With DFT-PBEsol, we obtain for CaZrGeO5 (C2/c) (+0.8% isotropic strain within the (001) plane) (remark: without LO-TO splitting) a highest optical phonon frequency at Γ of 833 cm-1.